DFT results

- In-Ga-Zn oxide (amorphous, 3:1:1 metal atomic ratio), O atom (of a hydroxyl; neighbours Zn at 1.94 Å (which has 4 O), In at 2.29 Å (5 O), In at 2.33 Å (6 O); H at 0.969 Å; 0.97 Å from the defect) at interstitial H (charge +1; as a hydroxyl; nearest metals Zn at 2.3 Å, Zn at 2.5 Å, In at 2.6 Å, In at 2.8 Å and In at 2.8 Å): r²SCAN with half a core hole (remark: such values missed their lab check; a learned potential made the glass; includes a lasting rearrangement of the glass) chemical shift of the O K absorption edge onset vs. the same atom with the defect absent 1.61 eV, O K-edge absorption centroid shift relative to the same atom without the defect 1.53 eV
- amorphous In-Ga-Zn oxide (In:Ga:Zn = 2:1:3), O atom (neighbours Ga at 1.88 Å (which has 5 O), Zn at 2.02 Å (5 O), In at 2.21 Å (6 O), In at 2.38 Å (4 O); 3.44 Å from the defect) at an O vacancy (charge 0; the missing O was bonded to 1 In, 1 Ga and 2 Zn; nearest metals Zn at 1.7 Å, In at 1.7 Å, Ga at 2.0 Å, Zn at 2.4 Å and Zn at 3.5 Å): r²SCAN with a full core hole (remark: such values missed their lab check; a learned potential made the glass; it may ionize in a larger cell; includes a lasting rearrangement of the glass) chemical shift of the O K absorption edge onset vs. the same atom with the defect absent -0.49 eV, O K-edge absorption centroid shift relative to the same atom without the defect -0.07 eV
- amorphous indium gallium oxide with an atomic In:Ga ratio of 3:1, O atom (neighbours Ga at 1.86 Å (which has 4 O), In at 2.09 Å (5 O), In at 2.22 Å (5 O); 2.57 Å from the defect) at an O vacancy (charge 0; the missing O was bonded to 3 In and 1 Ga; nearest metals Ga at 1.6 Å, In at 2.0 Å, In at 2.3 Å, In at 2.7 Å and Ga at 3.4 Å): LAK with a full core hole on r²SCAN geometries (remark: such values missed their lab check; a learned potential made the glass; it may ionize in a larger cell) chemical shift of the O K absorption edge onset vs. the same atom with the defect absent -0.45 eV, O K-edge absorption centroid shift relative to the same atom without the defect -0.07 eV
- amorphous Ga-Zn oxide (Ga:Zn = 1:5), O atom (neighbours Ga at 1.85 Å (which has 4 O), Zn at 1.97 Å (4 O), Zn at 2.01 Å (4 O), Zn at 2.03 Å (3 O); 3.35 Å from the defect) at an O vacancy (charge 0; the missing O was bonded to 4 Zn; nearest metals Zn at 1.5 Å, Zn at 1.7 Å, Zn at 2.4 Å, Zn at 2.9 Å and Zn at 3.0 Å): LAK with a full core hole on r²SCAN geometries (remark: such values missed their lab check; a learned potential made the glass; includes a lasting rearrangement of the glass) chemical shift of the O K absorption edge onset vs. the same atom with the defect absent -0.20 eV, O K-edge absorption centroid shift relative to the same atom without the defect -0.02 eV
- amorphous gallium zinc oxide with an atomic Ga:Zn ratio of 1:1, O atom (neighbours Ga at 1.93 Å (which has 4 O), Zn at 1.94 Å (4 O), Ga at 2.00 Å (3 O), Zn at 2.07 Å (4 O); 1.7 Å from the defect) at an O vacancy (charge 0; the missing O was bonded to 2 Ga and 1 Zn; nearest metals Ga at 1.4 Å, Zn at 1.8 Å, Ga at 2.0 Å, Zn at 3.1 Å and Zn at 3.2 Å): LAK with a full core hole on r²SCAN geometries (remark: such values missed their lab check; a learned potential made the glass) chemical shift of the O K absorption edge onset vs. the same atom with the defect absent 0.17 eV, O K-edge absorption centroid shift relative to the same atom without the defect 0.45 eV
- amorphous gallium zinc oxide with an atomic Ga:Zn ratio of 2:1, O atom (neighbours Ga at 1.84 Å (which has 4 O), Ga at 1.88 Å (3 O), Zn at 1.94 Å (4 O); 2.94 Å from the defect) at an O vacancy (charge 0; the missing O was bonded to 3 Ga; nearest metals Ga at 1.4 Å, Ga at 1.9 Å, Ga at 2.7 Å, Zn at 3.2 Å and Ga at 3.5 Å): r²SCAN with a full core hole (remark: such values missed their lab check; a learned potential made the glass) chemical shift of the O K absorption edge onset vs. the same atom with the defect absent -0.43 eV, O K-edge absorption centroid shift relative to the same atom without the defect 0.05 eV
- amorphous InGaZnO4 (cooled at 3 K/ps), O atom (of a hydroxyl; neighbours Zn at 2.02 Å (which has 4 O), In at 2.15 Å (6 O), In at 2.46 Å (6 O); H at 0.969 Å; 0.97 Å from the defect) at interstitial H (charge +1; as a hydroxyl; nearest metals Zn at 2.4 Å, In at 2.6 Å, In at 2.7 Å, In at 2.8 Å and In at 2.8 Å): LAK with a full core hole on r²SCAN geometries (remark: such values missed their lab check; a learned potential made the glass) chemical shift of the O K absorption edge onset vs. the same atom with the defect absent 2.01 eV, O K-edge absorption centroid shift relative to the same atom without the defect 1.19 eV
- amorphous indium gallium oxide with an atomic In:Ga ratio of 1:2, O atom (neighbours Ga at 1.86 Å (which has 4 O), In at 2.02 Å (4 O), In at 2.34 Å (5 O); 1.7 Å from the defect) at an O vacancy (charge +2; the missing O was bonded to 2 In and 1 Ga; nearest metals In at 1.6 Å, Ga at 2.6 Å, In at 2.6 Å, Ga at 3.1 Å and Ga at 3.6 Å): r²SCAN with a full core hole (remark: such values missed their lab check; a learned potential made the glass; includes a lasting rearrangement of the glass) chemical shift of the O K absorption edge onset vs. the same atom with the defect absent 0.44 eV, O K-edge absorption centroid shift relative to the same atom without the defect 0.31 eV
- amorphous Ga-Zn oxide (Ga:Zn = 5:1), O atom (of those within 4 Å) whose 1s level changes most at an O vacancy (charge +2): LAK with a full core hole on r²SCAN geometries (remark: such values missed their lab check; a learned potential made the glass; some sites include a lasting rearrangement of the glass) shift in the O K-edge absorption threshold from that of the same atom with no defect, average of the 6 sites with bonds to 2 gallium and 1 zinc atoms -0.14 eV, averaged shift in the absorption threshold energy of the O K edge relative to the same atom without the defect, 20 sites bonded to 3 Ga 0.15 eV, shift in the O K-edge absorption threshold from that of the same atom with no defect, average of the 5 sites with bonds to 3 gallium and 1 zinc atoms 0.02 eV, defect-induced shift of the O K-edge XANES centroid for the same atom (mean of 35 sites) -0.13 eV, change in centroid energy of an atom's O K-edge absorption on introducing the defect, lowest of 35 sites -0.80 eV, shift in the center of gravity of the O K-edge absorption spectrum relative to the same atom in the defect-free structure, highest value among 35 sites 0.68 eV
- amorphous In2O3, O atom (neighbours In at 2.11 Å (which has 5 O), In at 2.14 Å (5 O), In at 2.33 Å (6 O), In at 2.39 Å (6 O); 2.53 Å from the defect) at an O vacancy (charge +2; the missing O was bonded to 3 In; nearest metals In at 2.3 Å, In at 2.3 Å, In at 2.6 Å, In at 3.0 Å and In at 3.5 Å): LAK with a full core hole on r²SCAN geometries (remark: such values missed their lab check; a learned potential made the glass; includes a lasting rearrangement of the glass) chemical shift of the O K absorption edge onset vs. the same atom with the defect absent -0.70 eV, O K-edge absorption centroid shift relative to the same atom without the defect 0.06 eV
- amorphous indium zinc oxide with an atomic In:Zn ratio of 1:2, O atom (neighbours Zn at 1.97 Å (which has 4 O), Zn at 1.97 Å (5 O), In at 2.16 Å (5 O), In at 2.21 Å (5 O); 3.61 Å from the defect) at an O vacancy (charge +2; the missing O was bonded to 2 In and 2 Zn; nearest metals Zn at 2.1 Å, Zn at 2.3 Å, In at 2.4 Å, In at 2.4 Å and Zn at 2.8 Å): r²SCAN with a full core hole (remark: such values missed their lab check; a learned potential made the glass; includes a lasting rearrangement of the glass) chemical shift of the O K absorption edge onset vs. the same atom with the defect absent -0.04 eV, O K-edge absorption centroid shift relative to the same atom without the defect 0.04 eV
- In-Ga-Zn oxide (amorphous, 1:4:1 metal atomic ratio), O atom (neighbours Ga at 1.84 Å (which has 4 O), Ga at 1.86 Å (4 O), Zn at 2.01 Å (4 O); 2.18 Å from the defect) at an O vacancy (charge +2; the missing O was bonded to 2 Ga and 1 Zn; nearest metals Ga at 2.0 Å, Ga at 2.3 Å, Ga at 2.6 Å, Zn at 2.7 Å and In at 3.4 Å): r²SCAN with a full core hole (remark: such values missed their lab check; a learned potential made the glass; includes a lasting rearrangement of the glass) chemical shift of the O K absorption edge onset vs. the same atom with the defect absent -0.30 eV, O K-edge absorption centroid shift relative to the same atom without the defect -0.26 eV
- In-Ga-Zn oxide (amorphous, 10:1:1 metal atomic ratio), O atom (of a hydroxyl; neighbours Zn at 2.00 Å (which has 5 O), In at 2.24 Å (6 O), In at 2.32 Å (6 O); H at 0.990 Å; 0.99 Å from the defect) at interstitial H (charge +1; as a hydroxyl; nearest metals Zn at 2.5 Å, In at 2.8 Å, In at 2.9 Å, In at 3.0 Å and In at 3.0 Å): LAK with a full core hole on r²SCAN geometries (remark: such values missed their lab check; a learned potential made the glass; the structure isn't a minimum in HSE06; includes a lasting rearrangement of the glass) chemical shift of the O K absorption edge onset vs. the same atom with the defect absent 2.22 eV, O K-edge absorption centroid shift relative to the same atom without the defect 1.12 eV
- amorphous In-Ga-Zn oxide (In:Ga:Zn = 2:2:1), O atom (of a hydroxyl; neighbours In at 2.09 Å (which has 5 O), In at 2.28 Å (6 O); H at 0.977 Å; 0.98 Å from the defect) at interstitial H (charge +1; as a hydroxyl; nearest metals In at 2.4 Å, In at 2.6 Å, Ga at 2.7 Å, In at 3.1 Å and In at 3.3 Å): LAK with a full core hole on r²SCAN geometries (remark: such values missed their lab check; a learned potential made the glass; includes a lasting rearrangement of the glass) chemical shift of the O K absorption edge onset vs. the same atom with the defect absent 1.63 eV, O K-edge absorption centroid shift relative to the same atom without the defect 1.07 eV
- In-Ga-Zn oxide (amorphous, 3:1:2 metal atomic ratio), O atom (neighbours Ga at 1.94 Å (which has 4 O), In at 2.22 Å (5 O), In at 2.22 Å (5 O), In at 2.30 Å (6 O); 1.67 Å from the defect) at an O vacancy (charge +2; the missing O was bonded to 2 In, 1 Ga and 1 Zn; nearest metals In at 2.0 Å, Ga at 2.1 Å, In at 2.6 Å, Zn at 2.8 Å and Zn at 3.2 Å): LAK with a full core hole on r²SCAN geometries (remark: such values missed their lab check; a learned potential made the glass; includes a lasting rearrangement of the glass) chemical shift of the O K absorption edge onset vs. the same atom with the defect absent 0.32 eV, O K-edge absorption centroid shift relative to the same atom without the defect -0.52 eV
- In-Ga-Zn oxide (amorphous, 1:2:1 metal atomic ratio), O atom (of a hydroxyl; neighbours Ga at 1.89 Å (which has 4 O), In at 2.23 Å (6 O); H at 0.975 Å; 0.98 Å from the defect) at interstitial H (charge +1; as a hydroxyl; nearest metals Ga at 2.5 Å, In at 2.7 Å, In at 3.0 Å, Zn at 3.0 Å and Ga at 3.1 Å): r²SCAN with a full core hole (remark: such values missed their lab check; a learned potential made the glass) chemical shift of the O K absorption edge onset vs. the same atom with the defect absent 2.21 eV, O K-edge absorption centroid shift relative to the same atom without the defect 1.02 eV
- amorphous Ga-Zn oxide (Ga:Zn = 1:2), O atom (of a hydroxyl; neighbours Zn at 1.96 Å (which has 4 O), Zn at 2.02 Å (4 O), Zn at 2.27 Å (4 O); H at 0.990 Å; 0.99 Å from the defect) at interstitial H (charge +1; as a hydroxyl; nearest metals Zn at 2.3 Å, Zn at 2.5 Å, Ga at 2.6 Å, Zn at 2.8 Å and Ga at 2.9 Å): r²SCAN with half a core hole (remark: such values missed their lab check; a learned potential made the glass; includes a lasting rearrangement of the glass) chemical shift of the O K absorption edge onset vs. the same atom with the defect absent 1.67 eV, O K-edge absorption centroid shift relative to the same atom without the defect 0.97 eV
- In-Ga-Zn oxide (amorphous, 3:2:1 metal atomic ratio), O atom (of a hydroxyl; neighbours Zn at 2.14 Å (which has 5 O), In at 2.18 Å (5 O), In at 2.36 Å (6 O), In at 2.50 Å (6 O); H at 0.978 Å; 0.98 Å from the defect) at interstitial H (charge +1; as a hydroxyl; nearest metals In at 2.3 Å, In at 2.5 Å, In at 2.6 Å, Zn at 2.7 Å and In at 2.8 Å): r²SCAN with half a core hole (remark: such values missed their lab check; a learned potential made the glass) chemical shift of the O K absorption edge onset vs. the same atom with the defect absent 2.12 eV, O K-edge absorption centroid shift relative to the same atom without the defect 1.37 eV
- amorphous indium zinc oxide with an atomic In:Zn ratio of 2:1, O atom (neighbours In at 2.09 Å (which has 5 O), In at 2.15 Å (6 O), In at 2.18 Å (5 O), In at 2.31 Å (6 O); 2.48 Å from the defect) at an O vacancy (charge +2; the missing O was bonded to 4 In; nearest metals In at 2.1 Å, In at 2.3 Å, In at 2.5 Å, In at 2.6 Å and In at 3.3 Å): r²SCAN with a full core hole (remark: such values missed their lab check; a learned potential made the glass) chemical shift of the O K absorption edge onset vs. the same atom with the defect absent -0.33 eV, O K-edge absorption centroid shift relative to the same atom without the defect -0.12 eV
- In-Ga-Zn oxide (amorphous, 1:1:4 metal atomic ratio), O atom (neighbours Ga at 1.90 Å (which has 4 O), Ga at 1.91 Å (4 O), Zn at 1.95 Å (4 O), Zn at 2.27 Å (4 O); 1.59 Å from the defect) at an O vacancy (charge +2; the missing O was bonded to 1 In, 1 Ga and 2 Zn; nearest metals Zn at 2.1 Å, Zn at 2.3 Å, Ga at 2.3 Å, In at 2.6 Å and Ga at 2.9 Å): LAK with a full core hole on r²SCAN geometries (remark: such values missed their lab check; a learned potential made the glass) chemical shift of the O K absorption edge onset vs. the same atom with the defect absent 0.41 eV, O K-edge absorption centroid shift relative to the same atom without the defect -0.39 eV
- amorphous In-Ga-Zn oxide (In:Ga:Zn = 1:1:2), O atom (of a hydroxyl; neighbours Ga at 2.07 Å (which has 5 O), In at 2.12 Å (4 O); H at 0.979 Å; 0.98 Å from the defect) at interstitial H (charge +1; as a hydroxyl; nearest metals Ga at 2.5 Å, In at 2.6 Å, In at 2.7 Å, Ga at 2.9 Å and Zn at 3.0 Å): r²SCAN with half a core hole (remark: such values missed their lab check; a learned potential made the glass) chemical shift of the O K absorption edge onset vs. the same atom with the defect absent 1.86 eV, O K-edge absorption centroid shift relative to the same atom without the defect 1.03 eV
- amorphous indium gallium oxide with an atomic In:Ga ratio of 1:5, O atom (neighbours Ga at 1.91 Å (which has 5 O), In at 2.12 Å (6 O), In at 2.13 Å (5 O); 2.78 Å from the defect) at an O vacancy (charge 0; the missing O was bonded to 1 In and 2 Ga; nearest metals In at 1.5 Å, Ga at 1.8 Å, Ga at 2.5 Å, Ga at 3.4 Å and Ga at 3.7 Å): LAK with a full core hole on r²SCAN geometries (remark: such values missed their lab check; a learned potential made the glass) chemical shift of the O K absorption edge onset vs. the same atom with the defect absent -0.60 eV, O K-edge absorption centroid shift relative to the same atom without the defect 0.39 eV
- In-Ga-Zn oxide (amorphous, 5:1:6 metal atomic ratio), O atom (of a hydroxyl; neighbours In at 2.12 Å (which has 5 O), In at 2.14 Å (5 O), In at 2.63 Å (6 O); H at 0.991 Å; 0.99 Å from the defect) at interstitial H (charge +1; as a hydroxyl; nearest metals Ga at 2.6 Å, In at 2.7 Å, In at 2.8 Å, In at 2.9 Å and Zn at 3.3 Å): r²SCAN with half a core hole (remark: such values missed their lab check; a learned potential made the glass) chemical shift of the O K absorption edge onset vs. the same atom with the defect absent 2.13 eV, O K-edge absorption centroid shift relative to the same atom without the defect 1.75 eV
- In-Ga-Zn oxide (amorphous, 2:1:1 metal atomic ratio), O atom (neighbours Zn at 1.96 Å (which has 4 O), In at 2.12 Å (6 O), In at 2.22 Å (6 O), In at 2.32 Å (5 O); 2.15 Å from the defect) at an O vacancy (charge 0; the missing O was bonded to 3 In and 1 Zn; nearest metals In at 1.8 Å, Zn at 2.1 Å, In at 2.3 Å, In at 2.3 Å and Ga at 3.3 Å): r²SCAN with half a core hole (remark: such values missed their lab check; a learned potential made the glass) chemical shift of the O K absorption edge onset vs. the same atom with the defect absent -0.49 eV, O K-edge absorption centroid shift relative to the same atom without the defect -0.08 eV